Simulation summary

Task: estimate the DFT (r2SCAN) result for Cu2MgSiTeSe3 [Cm].
Answer: vibrational free energy (50 K) 31 meV/atom, vibrational free energy (100 K) 26 meV/atom, vibrational free energy (200 K) 5 meV/atom, vibrational free energy (298 K) -26 meV/atom, vibrational free energy (600 K) -166 meV/atom and vibrational free energy (1000 K) -410 meV/atom

Q: What does DFT (r2SCAN) give for Cu2CdSnSe2S2 [Fmm2]?
A: The vibrational free energy (50 K) is 28 meV/atom, the vibrational free energy (100 K) is 23 meV/atom, the vibrational free energy (200 K) is 0.0 meV/atom, the vibrational free energy (298 K) is -33 meV/atom, the vibrational free energy (600 K) is -178 meV/atom and the vibrational free energy (1000 K) is -431 meV/atom.

Task: estimate the r²SCAN+rVV10 result for BaSe2S [P-421m].
Answer: vibrational free energy (50 K) 25 meV/atom, vibrational free energy (100 K) 19 meV/atom, vibrational free energy (200 K) -7 meV/atom, vibrational free energy (298 K) -44 meV/atom, vibrational free energy (600 K) -199 meV/atom and vibrational free energy (1000 K) -466 meV/atom

Q: What does DFT (r2SCAN) give for CaGa2As2 [P63/mmc]?
A: The vibrational free energy (50 K) is 30 meV/atom, the vibrational free energy (100 K) is 26 meV/atom, the vibrational free energy (200 K) is 7 meV/atom, the vibrational free energy (298 K) is -24 meV/atom, the vibrational free energy (600 K) is -159 meV/atom and the vibrational free energy (1000 K) is -399 meV/atom.

Task: estimate the DFT (r2SCAN) result for CoPS [Pbca].
Answer: vibrational free energy (50 K) 60 meV/atom, vibrational free energy (100 K) 60 meV/atom, vibrational free energy (200 K) 53 meV/atom, vibrational free energy (298 K) 39 meV/atom, vibrational free energy (600 K) -43 meV/atom and vibrational free energy (1000 K) -208 meV/atom

Task: estimate the DFT (r2SCAN) result for Sr2InF7 [P21/c].
Answer: vibrational free energy (50 K) 44 meV/atom, vibrational free energy (100 K) 42 meV/atom, vibrational free energy (200 K) 29 meV/atom, vibrational free energy (298 K) 6 meV/atom, vibrational free energy (600 K) -104 meV/atom and vibrational free energy (1000 K) -309 meV/atom

Q: What does DFT (r2SCAN) give for RaAc2PtO5 [P4/mbm]?
A: The vibrational free energy (50 K) is 44 meV/atom, the vibrational free energy (100 K) is 40 meV/atom, the vibrational free energy (200 K) is 23 meV/atom, the vibrational free energy (298 K) is -4 meV/atom, the vibrational free energy (600 K) is -126 meV/atom and the vibrational free energy (1000 K) is -346 meV/atom.

Q: What does DFT (r2SCAN) give for half-Heusler TmNiSb?
A: The vibrational free energy (50 K) is 26 meV/atom, the vibrational free energy (100 K) is 22 meV/atom, the vibrational free energy (200 K) is 1 meV/atom, the vibrational free energy (298 K) is -31 meV/atom, the vibrational free energy (600 K) is -174 meV/atom and the vibrational free energy (1000 K) is -423 meV/atom.